Computed values

Formula	Symmetry	System	Functional	Remark	Result
beta-gallium oxide	C2/m	Al<sub>Ga</sub> center, tetrahedrally coordinated Ga site, neutral charge state, defect density 1×10^20 cm^-3	r²SCAN + T-matrix and Boltzmann transport	this method missed its lab check	avg. phonon-defect scattering rate (ΔIFC only, f = 1.5 THz) 0.055 ns⁻¹; avg. phonon-defect scattering rate (ΔIFC only, f = 2 THz) 0.22 ns⁻¹; avg. phonon-defect scattering rate (ΔIFC only, f = 3 THz) 1.2 ns⁻¹; avg. phonon-defect scattering rate (ΔIFC only, f = 4 THz) 8.3 ns⁻¹; avg. phonon-defect scattering rate (ΔIFC only, f = 6 THz) 14 ns⁻¹
cubic BAs	F-43m	Sb on B's site, neutral, 1e20 defects/cm³	HSE06 (partly with r²SCAN force constants) + T-matrix and Boltzmann transport	the same calculation in r2SCAN missed its lab check; rough, as its electronic state depends on the k-points; rough, as an atom is too loosely held to be harmonic; the force constants are rough	avg. phonon-defect scattering rate (ΔIFC only, f = 1.5 THz) 400 ns⁻¹; avg. phonon-defect scattering rate (ΔIFC only, f = 2 THz) 17 ns⁻¹; avg. phonon-defect scattering rate (ΔIFC only, f = 3 THz) 79 ns⁻¹; avg. phonon-defect scattering rate (ΔIFC only, f = 4 THz) 66 ns⁻¹; avg. phonon-defect scattering rate (ΔIFC only, f = 6 THz) 71 ns⁻¹; avg. phonon-defect scattering rate (ΔIFC only, f = 8 THz) 67 ns⁻¹
ZnInGaO4	R3m	As on Ga's site, ordered model, neutral, 1e20 defects/cm³	HSE06 (partly with r²SCAN force constants) + T-matrix and Boltzmann transport	the same calculation in r2SCAN missed its lab check; the real, disordered material conducts heat much less well	avg. phonon-defect scattering rate (ΔIFC only, f = 0.5 THz) 0.065 ns⁻¹; avg. phonon-defect scattering rate (ΔIFC only, f = 1 THz) 1.4 ns⁻¹; avg. phonon-defect scattering rate (ΔIFC only, f = 1.5 THz) 15 ns⁻¹; avg. phonon-defect scattering rate (ΔIFC only, f = 2 THz) 160 ns⁻¹; avg. phonon-defect scattering rate (ΔIFC only, f = 3 THz) 60 ns⁻¹; avg. phonon-defect scattering rate (ΔIFC only, f = 4 THz) 65 ns⁻¹
zincblende Ge<sub>0.5</sub>Si<sub>0.5</sub>	F-43m	H<sub>i</sub> center, ordered structure, +1 charge state, defect concentration 1×10²⁰ cm⁻³, electron-phonon scattering neglected	r²SCAN + T-matrix and Boltzmann transport	this method missed its lab check on dopants that give free carriers; the real, disordered material conducts heat much less well; rough, as an atom is too loosely held to be harmonic	avg. phonon-defect scattering rate (ΔIFC only, f = 0.5 THz) 0.0019 ns⁻¹; avg. phonon-defect scattering rate (ΔIFC only, f = 1 THz) 0.032 ns⁻¹; avg. phonon-defect scattering rate (ΔIFC only, f = 1.5 THz) 0.22 ns⁻¹; avg. phonon-defect scattering rate (ΔIFC only, f = 2 THz) 3.3 ns⁻¹; avg. phonon-defect scattering rate (ΔIFC only, f = 3 THz) 43 ns⁻¹; avg. phonon-defect scattering rate (ΔIFC only, f = 4 THz) 15 ns⁻¹
aluminum nitride	-	H<sub>N</sub> center, charge state +2, free-carrier scattering neglected, defect concentration 1 × 10²⁰ cm⁻³	r²SCAN + T-matrix and Boltzmann transport	this method missed its lab check on dopants that give free carriers; the defect's scattering is probably a little low	avg. phonon-defect scattering rate (ΔIFC only, f = 2 THz) 0.47 ns⁻¹; avg. phonon-defect scattering rate (ΔIFC only, f = 3 THz) 3.5 ns⁻¹; avg. phonon-defect scattering rate (ΔIFC only, f = 4 THz) 92 ns⁻¹; avg. phonon-defect scattering rate (ΔIFC only, f = 6 THz) 140 ns⁻¹; avg. phonon-defect scattering rate (ΔIFC only, f = 8 THz) 120 ns⁻¹; avg. phonon-defect scattering rate (ΔIFC only, f = 12 THz) 110 ns⁻¹
3C-SiC	F-43m	Ta on Si's site, charge +1, no free-carrier scattering, 1e20 defects/cm³	r²SCAN + T-matrix and Boltzmann transport	this method missed its lab check on dopants that give free carriers; the defect's scattering is probably a little low	avg. phonon-defect scattering rate (ΔIFC only, f = 2 THz) 0.15 ns⁻¹; avg. phonon-defect scattering rate (ΔIFC only, f = 3 THz) 0.80 ns⁻¹; avg. phonon-defect scattering rate (ΔIFC only, f = 4 THz) 2.7 ns⁻¹; avg. phonon-defect scattering rate (ΔIFC only, f = 6 THz) 18 ns⁻¹; avg. phonon-defect scattering rate (ΔIFC only, f = 8 THz) 71 ns⁻¹; avg. phonon-defect scattering rate (ΔIFC only, f = 12 THz) 28 ns⁻¹
gallium nitride	-	Bi<sub>Ga</sub> center, neutral defects at 1e20 cm⁻³	r²SCAN + T-matrix and Boltzmann transport	this method missed its lab check	avg. phonon-defect scattering rate (ΔIFC only, f = 1 THz) 0.33 ns⁻¹; avg. phonon-defect scattering rate (ΔIFC only, f = 1.5 THz) 2.0 ns⁻¹; avg. phonon-defect scattering rate (ΔIFC only, f = 2 THz) 9.5 ns⁻¹; avg. phonon-defect scattering rate (ΔIFC only, f = 3 THz) 160 ns⁻¹; avg. phonon-defect scattering rate (ΔIFC only, f = 4 THz) 87 ns⁻¹; avg. phonon-defect scattering rate (ΔIFC only, f = 6 THz) 35 ns⁻¹
germanium	-	C<sub>i</sub> center, charge state +1, 1 unpaired electron, free-carrier scattering neglected, defect concentration 1 × 10²⁰ cm⁻³	HSE06 (partly with r²SCAN force constants) + T-matrix and Boltzmann transport	the same calculation in r2SCAN missed its lab check on dopants that give free carriers; leaves out scattering by the defect's spin or reorientation; rough, as its electronic state depends on the k-points	avg. phonon-defect scattering rate (ΔIFC only, f = 0.5 THz) 0.099 ns⁻¹; avg. phonon-defect scattering rate (ΔIFC only, f = 1 THz) 2.2 ns⁻¹; avg. phonon-defect scattering rate (ΔIFC only, f = 1.5 THz) 35 ns⁻¹; avg. phonon-defect scattering rate (ΔIFC only, f = 2 THz) 80 ns⁻¹; avg. phonon-defect scattering rate (ΔIFC only, f = 3 THz) 45 ns⁻¹; avg. phonon-defect scattering rate (ΔIFC only, f = 4 THz) 44 ns⁻¹
alpha-alumina	R-3c	In<sub>Al</sub> center, q = -2, In relaxed off-site, no electron–phonon scattering, defect density 1e20 cm⁻³	r²SCAN + T-matrix and Boltzmann transport	this method missed its lab check on dopants that give free carriers; the defect's scattering is probably a little low	avg. phonon-defect scattering rate (ΔIFC only, f = 2 THz) 1.6 ns⁻¹; avg. phonon-defect scattering rate (ΔIFC only, f = 3 THz) 7.7 ns⁻¹; avg. phonon-defect scattering rate (ΔIFC only, f = 4 THz) 24 ns⁻¹; avg. phonon-defect scattering rate (ΔIFC only, f = 6 THz) 250 ns⁻¹; avg. phonon-defect scattering rate (ΔIFC only, f = 8 THz) 220 ns⁻¹; avg. phonon-defect scattering rate (ΔIFC only, f = 12 THz) 270 ns⁻¹
c-boron nitride	-	Ta<sub>B</sub> center, 1×10^20 uncharged defects per cm³, each with 2 unpaired electrons	HSE06 (partly with r²SCAN force constants) + T-matrix and Boltzmann transport	the same calculation in r2SCAN missed its lab check; leaves out scattering by the defect's spin or reorientation; the force constants are rough	avg. phonon-defect scattering rate (ΔIFC only, f = 3 THz) 2.1 ns⁻¹; avg. phonon-defect scattering rate (ΔIFC only, f = 4 THz) 10 ns⁻¹; avg. phonon-defect scattering rate (ΔIFC only, f = 6 THz) 460 ns⁻¹; avg. phonon-defect scattering rate (ΔIFC only, f = 8 THz) 260 ns⁻¹; avg. phonon-defect scattering rate (ΔIFC only, f = 12 THz) 130 ns⁻¹; avg. phonon-defect scattering rate (ΔIFC only, f = 16 THz) 140 ns⁻¹
indium phosphide	-	Re<sub>In</sub> center, neutral defects at 1e20 cm⁻³	PBEsol (partly with r²SCAN force constants) + T-matrix and Boltzmann transport	the same calculation in r2SCAN missed its lab check; from a small supercell, whose images affect the defect strongly	avg. phonon-defect scattering rate (ΔIFC only, f = 0.5 THz) 0.0062 ns⁻¹; avg. phonon-defect scattering rate (ΔIFC only, f = 1 THz) 0.53 ns⁻¹; avg. phonon-defect scattering rate (ΔIFC only, f = 1.5 THz) 20 ns⁻¹; avg. phonon-defect scattering rate (ΔIFC only, f = 2 THz) 52 ns⁻¹; avg. phonon-defect scattering rate (ΔIFC only, f = 3 THz) 14 ns⁻¹
MgO	Fm-3m	C on O's site, charge -2, no free-carrier scattering, 1e20 defects/cm³	HSE06 (partly with r²SCAN force constants) + T-matrix and Boltzmann transport	the same calculation in r2SCAN missed its lab check on dopants that give free carriers; the defect's scattering is probably a little low	avg. phonon-defect scattering rate (ΔIFC only, f = 2 THz) 0.16 ns⁻¹; avg. phonon-defect scattering rate (ΔIFC only, f = 3 THz) 0.82 ns⁻¹; avg. phonon-defect scattering rate (ΔIFC only, f = 4 THz) 4.1 ns⁻¹; avg. phonon-defect scattering rate (ΔIFC only, f = 6 THz) 64 ns⁻¹; avg. phonon-defect scattering rate (ΔIFC only, f = 8 THz) 170 ns⁻¹; avg. phonon-defect scattering rate (ΔIFC only, f = 12 THz) 170 ns⁻¹
indium nitride	-	Ge<sub>In</sub> center, charge state +1, free-carrier scattering neglected, defect concentration 1 × 10²⁰ cm⁻³	r²SCAN + T-matrix and Boltzmann transport	this method missed its lab check on dopants that give free carriers; the defect's scattering is probably a little low	avg. phonon-defect scattering rate (ΔIFC only, f = 0.5 THz) 0.0093 ns⁻¹; avg. phonon-defect scattering rate (ΔIFC only, f = 1 THz) 0.14 ns⁻¹; avg. phonon-defect scattering rate (ΔIFC only, f = 1.5 THz) 0.76 ns⁻¹; avg. phonon-defect scattering rate (ΔIFC only, f = 2 THz) 2.7 ns⁻¹; avg. phonon-defect scattering rate (ΔIFC only, f = 3 THz) 25 ns⁻¹; avg. phonon-defect scattering rate (ΔIFC only, f = 4 THz) 37 ns⁻¹
diamond (carbon)	-	Na<sub>i</sub> center, charge state +1, free-carrier scattering neglected, defect concentration 1 × 10²⁰ cm⁻³	HSE06 (partly with r²SCAN force constants) + T-matrix and Boltzmann transport	the same calculation in r2SCAN missed its lab check on dopants that give free carriers; from a small supercell, whose images affect the defect strongly	avg. phonon-defect scattering rate (ΔIFC only, f = 4 THz) 0.70 ns⁻¹; avg. phonon-defect scattering rate (ΔIFC only, f = 6 THz) 3.9 ns⁻¹; avg. phonon-defect scattering rate (ΔIFC only, f = 8 THz) 14 ns⁻¹; avg. phonon-defect scattering rate (ΔIFC only, f = 12 THz) 82 ns⁻¹; avg. phonon-defect scattering rate (ΔIFC only, f = 16 THz) 140 ns⁻¹; avg. phonon-defect scattering rate (ΔIFC only, f = 24 THz) 240 ns⁻¹
gallium arsenide	-	F<sub>i</sub> center, charge state -1, free-carrier scattering neglected, defect concentration 1 × 10²⁰ cm⁻³	r²SCAN + T-matrix and Boltzmann transport	this method missed its lab check on dopants that give free carriers; the defect's scattering is probably a little low	avg. phonon-defect scattering rate (ΔIFC only, f = 0.5 THz) 0.064 ns⁻¹; avg. phonon-defect scattering rate (ΔIFC only, f = 1 THz) 34 ns⁻¹; avg. phonon-defect scattering rate (ΔIFC only, f = 1.5 THz) 15 ns⁻¹; avg. phonon-defect scattering rate (ΔIFC only, f = 2 THz) 39 ns⁻¹; avg. phonon-defect scattering rate (ΔIFC only, f = 3 THz) 37 ns⁻¹; avg. phonon-defect scattering rate (ΔIFC only, f = 4 THz) 9.1 ns⁻¹
rutile germanium dioxide	P4<sub>2</sub>/mnm	Sn<sub>Ge</sub> center, neutral defects at 1e20 cm⁻³	PBEsol (partly with r²SCAN force constants) + T-matrix and Boltzmann transport	the same calculation in r2SCAN missed its lab check	avg. phonon-defect scattering rate (ΔIFC only, f = 1.5 THz) 0.11 ns⁻¹; avg. phonon-defect scattering rate (ΔIFC only, f = 2 THz) 0.29 ns⁻¹; avg. phonon-defect scattering rate (ΔIFC only, f = 3 THz) 1.6 ns⁻¹; avg. phonon-defect scattering rate (ΔIFC only, f = 4 THz) 17 ns⁻¹; avg. phonon-defect scattering rate (ΔIFC only, f = 6 THz) 26 ns⁻¹; avg. phonon-defect scattering rate (ΔIFC only, f = 8 THz) 52 ns⁻¹